DFT results

- ZrS2 (R-3m, no. 166): r2SCAN+rVV10 electron effective mass for density of states calculations 1.5 m_0, conduction-band effective DOS at 300 K 4.4e+19 per cm³, spacing of the two lowest CBs 2.31 eV, hole mass 0.89 m_0, hole DOS mass m_dh 3.1 m_0, effective density of states in the valence band at 300 K 1.4e+20 per cm³
- NaAgFeBr5 (C2/c, no. 15): r2SCAN+U+rVV10 electron effective mass for density of states calculations 8.2 m_0, conduction-band effective DOS at 300 K 5.9e+20 per cm³, energy distance to the next-lowest conduction band with the same spin orientation 0.00 eV, hole mass 2.6 m_0, hole DOS mass m_dh 5.1 m_0, effective density of states in the valence band at 300 K 2.9e+20 per cm³
- AgFe2Br8 (C2/m, no. 12): r2SCAN+U+rVV10 electron effective mass for density of states calculations 6.0 m_0, conduction-band effective DOS at 300 K 3.7e+20 per cm³, energy distance to the next-lowest conduction band with the same spin orientation 1.55 eV, hole mass 5.1 m_0, hole DOS mass m_dh 5.3 m_0, effective density of states in the valence band at 300 K 3.1e+20 per cm³
- C6H5O2N (P-1): r2SCAN+rVV10 electron effective mass for density of states calculations 7.2 m_0, conduction-band effective DOS at 300 K 4.9e+20 per cm³, spacing of the two lowest CBs 0.06 eV, hole mass 4.2 m_0, hole DOS mass m_dh 7.7 m_0, effective density of states in the valence band at 300 K 5.4e+20 per cm³
- Sr2H3I (P-3m1, no. 164): r²SCAN electron effective mass for density of states calculations 3.3 m_0, conduction-band effective DOS at 300 K 1.5e+20 per cm³, spacing of the two lowest CBs 0.00 eV, hole mass 0.41 m_0, hole DOS mass m_dh 0.66 m_0, effective density of states in the valence band at 300 K 1.3e+19 per cm³
- Rb3PuO4(OH)2·H2O (P2_1/c, no. 14): r²SCAN electron effective mass for density of states calculations 19 m_0, conduction-band effective DOS at 300 K 2.1e+21 per cm³, energy distance to the next-lowest conduction band with the same spin orientation 0.00 eV, separation between the spin-up and spin-down conduction band minima 0.07 eV, hole DOS mass m_dh 20 m_0, effective density of states in the valence band at 300 K 2.2e+21 per cm³
- RbKRuO4 (P21/m): r²SCAN electron effective mass for density of states calculations 11 m_0, conduction-band effective DOS at 300 K 9e+20 per cm³, energy distance to the next-lowest conduction band with the same spin orientation 0.00 eV, hole DOS mass m_dh 22 m_0, effective density of states in the valence band at 300 K 2.7e+21 per cm³, splitting between the top valence band and the next same-spin band 0.01 eV
- K3EuGe3O8(OH)2 (Pnma, no. 62): r²SCAN electron effective mass for density of states calculations 7.2 m_0, conduction-band effective DOS at 300 K 4.9e+20 per cm³, energy distance to the next-lowest conduction band with the same spin orientation 0.00 eV, separation between the spin-up and spin-down conduction band minima 2.90 eV, hole mass 12 m_0, hole DOS mass m_dh 8.8 m_0
- PmO(OH) (P2_1/m, no. 11): r²SCAN electron effective mass for density of states calculations 0.49 m_0, conduction-band effective DOS at 300 K 8.5e+18 per cm³, spacing of the two lowest CBs 0.50 eV, hole mass 2.1 m_0, hole DOS mass m_dh 2.3 m_0, effective density of states in the valence band at 300 K 8.6e+19 per cm³
- Cs2AuH5 (I4mm, no. 107): r²SCAN electron effective mass for density of states calculations 1.5 m_0, conduction-band effective DOS at 300 K 4.5e+19 per cm³, spacing of the two lowest CBs 2.15 eV, hole mass 1.8 m_0, hole DOS mass m_dh 3.7 m_0, effective density of states in the valence band at 300 K 1.8e+20 per cm³
- CuZn2F6 (P42/mnm): r²SCAN electron effective mass for density of states calculations 21 m_0, conduction-band effective DOS at 300 K 2.4e+21 per cm³, energy distance to the next-lowest conduction band with the same spin orientation 0.00 eV, hole DOS mass m_dh 35 m_0, effective density of states in the valence band at 300 K 5.3e+21 per cm³, splitting between the top valence band and the next same-spin band 0.00 eV
- C4H10N3O5P (P-1, no. 2): r2SCAN+rVV10 electron effective mass for density of states calculations 5.8 m_0, conduction-band effective DOS at 300 K 3.5e+20 per cm³, spacing of the two lowest CBs 0.34 eV, hole mass 31 m_0, hole DOS mass m_dh 20 m_0, effective density of states in the valence band at 300 K 2.2e+21 per cm³
- (NH4)2CrCl5·H2O (Pnma, no. 62): r2SCAN+U+rVV10 electron effective mass for density of states calculations 3.4 m_0, conduction-band effective DOS at 300 K 1.5e+20 per cm³, energy distance to the next-lowest conduction band with the same spin orientation 0.00 eV, hole mass 4.5 m_0, hole DOS mass m_dh 5.2 m_0, effective density of states in the valence band at 300 K 3e+20 per cm³
- Ba3O2Br2 (C2/m): r2SCAN+rVV10 electron effective mass for density of states calculations 1.3 m_0, conduction-band effective DOS at 300 K 3.7e+19 per cm³, spacing of the two lowest CBs 0.51 eV, hole mass 5.1 m_0, hole DOS mass m_dh 13 m_0, effective density of states in the valence band at 300 K 1.2e+21 per cm³
- C12H2F8N2S4 (P21/c): r2SCAN+rVV10 electron effective mass for density of states calculations 8.4 m_0, conduction-band effective DOS at 300 K 6.1e+20 per cm³, spacing of the two lowest CBs 0.00 eV, hole mass 7.4 m_0, hole DOS mass m_dh 7.9 m_0, effective density of states in the valence band at 300 K 5.6e+20 per cm³
- CoCd4Po5 (I-4, no. 82): r2SCAN+rVV10 electron effective mass for density of states calculations 0.074 m_0, conduction-band effective DOS at 300 K 5e+17 per cm³, energy distance to the next-lowest conduction band with the same spin orientation 0.90 eV, hole mass 1.2 m_0, hole DOS mass m_dh 5.4 m_0, effective density of states in the valence band at 300 K 3.1e+20 per cm³
- YFeTeO6 (P-31c, no. 163): r2SCAN+U electron effective mass for density of states calculations 14 m_0, conduction-band effective DOS at 300 K 1.3e+21 per cm³, energy distance to the next-lowest conduction band with the same spin orientation 0.00 eV, hole mass 8.7 m_0, hole DOS mass m_dh 13 m_0, effective density of states in the valence band at 300 K 1.1e+21 per cm³
- CuCo5O8 (R-3m): r2SCAN+U electron effective mass for density of states calculations 4.8 m_0, conduction-band effective DOS at 300 K 2.6e+20 per cm³, energy distance to the next-lowest conduction band with the same spin orientation 0.24 eV, hole mass 2.5 m_0, hole DOS mass m_dh 4.1 m_0, effective density of states in the valence band at 300 K 2.1e+20 per cm³
- UMoO6 (P21/c): r²SCAN electron effective mass for density of states calculations 19 m_0, conduction-band effective DOS at 300 K 2.1e+21 per cm³, spacing of the two lowest CBs 0.00 eV, hole mass 8.0 m_0, hole DOS mass m_dh 10 m_0, effective density of states in the valence band at 300 K 8e+20 per cm³
- KNO2 (Cm, no. 8): r²SCAN electron effective mass for density of states calculations 15 m_0, conduction-band effective DOS at 300 K 1.5e+21 per cm³, spacing of the two lowest CBs 2.89 eV, hole mass 4.2 m_0, hole DOS mass m_dh 6.9 m_0, effective density of states in the valence band at 300 K 4.5e+20 per cm³
- InCrSnF6 (P3m1, no. 156): r2SCAN+U+rVV10 electron effective mass for density of states calculations 1.5 m_0, conduction-band effective DOS at 300 K 4.4e+19 per cm³, energy distance to the next-lowest conduction band with the same spin orientation 0.31 eV, separation between the spin-up and spin-down conduction band minima 0.85 eV, hole mass 8.6 m_0, hole DOS mass m_dh 7.4 m_0
- Na3Mn2US6 (C2/m, no. 12): r²SCAN electron effective mass for density of states calculations 8.8 m_0, conduction-band effective DOS at 300 K 6.6e+20 per cm³, energy distance to the next-lowest conduction band with the same spin orientation 0.01 eV, separation between the spin-up and spin-down conduction band minima 0.34 eV, hole mass 3.8 m_0, hole DOS mass m_dh 5.3 m_0
- Fe(SO4)2 (R3, no. 146): r2SCAN+U electron effective mass for density of states calculations 9.6 m_0, conduction-band effective DOS at 300 K 7.4e+20 per cm³, energy distance to the next-lowest conduction band with the same spin orientation 0.00 eV, separation between the spin-up and spin-down conduction band minima 2.12 eV, hole mass 18 m_0, hole DOS mass m_dh 11 m_0
- ZnSnO3 (R-3c, no. 167): r²SCAN electron effective mass for density of states calculations 0.21 m_0, conduction-band effective DOS at 300 K 2.5e+18 per cm³, spacing of the two lowest CBs 4.47 eV, hole mass 2.5 m_0, hole DOS mass m_dh 5.6 m_0, effective density of states in the valence band at 300 K 3.3e+20 per cm³
- CaAl2C2 (P-3m1, no. 164): r²SCAN electron effective mass for density of states calculations 1.3 m_0, conduction-band effective DOS at 300 K 3.8e+19 per cm³, spacing of the two lowest CBs 2.66 eV, hole mass 0.80 m_0, hole DOS mass m_dh 1.7 m_0, effective density of states in the valence band at 300 K 5.6e+19 per cm³
- PdS2O7 (P2_1/c, no. 14): r²SCAN electron effective mass for density of states calculations 19 m_0, conduction-band effective DOS at 300 K 2e+21 per cm³, energy distance to the next-lowest conduction band with the same spin orientation 0.00 eV, hole mass 6.6 m_0, hole DOS mass m_dh 7.3 m_0, effective density of states in the valence band at 300 K 4.9e+20 per cm³
- Pb6Se5S (C2/m): r2SCAN+rVV10 electron effective mass for density of states calculations 0.38 m_0, conduction-band effective DOS at 300 K 5.9e+18 per cm³, spacing of the two lowest CBs 0.90 eV, hole mass 0.15 m_0, hole DOS mass m_dh 0.35 m_0, effective density of states in the valence band at 300 K 5.2e+18 per cm³
- NaTlCaCl4 (Imma): r2SCAN+rVV10 electron effective mass for density of states calculations 3.9 m_0, conduction-band effective DOS at 300 K 1.9e+20 per cm³, spacing of the two lowest CBs 0.02 eV, hole mass 1.6 m_0, hole DOS mass m_dh 5.6 m_0, effective density of states in the valence band at 300 K 3.3e+20 per cm³
- Rb2SrPb2S4 (C2/m, no. 12): r2SCAN+rVV10 electron effective mass for density of states calculations 0.82 m_0, conduction-band effective DOS at 300 K 1.9e+19 per cm³, spacing of the two lowest CBs 0.46 eV, hole mass 1.2 m_0, hole DOS mass m_dh 2.6 m_0, effective density of states in the valence band at 300 K 1e+20 per cm³
- NpCl6 (R-3, no. 148): r2SCAN+rVV10 electron effective mass for density of states calculations 9.5 m_0, conduction-band effective DOS at 300 K 7.4e+20 per cm³, energy distance to the next-lowest conduction band with the same spin orientation 0.00 eV, hole mass 4.9 m_0, hole DOS mass m_dh 9.4 m_0, effective density of states in the valence band at 300 K 7.2e+20 per cm³
- Cs3NaCr2Br9 (P-3m1, no. 164): r2SCAN+U+rVV10 electron effective mass for density of states calculations 0.42 m_0, conduction-band effective DOS at 300 K 6.9e+18 per cm³, energy distance to the next-lowest conduction band with the same spin orientation 0.21 eV, separation between the spin-up and spin-down conduction band minima 2.40 eV, hole mass 2.3 m_0, hole DOS mass m_dh 4.1 m_0
- RbTaTeO6 (P-31c, no. 163): r²SCAN electron effective mass for density of states calculations 1.7 m_0, conduction-band effective DOS at 300 K 5.5e+19 per cm³, spacing of the two lowest CBs 0.00 eV, hole mass 7.5 m_0, hole DOS mass m_dh 9.9 m_0, effective density of states in the valence band at 300 K 7.8e+20 per cm³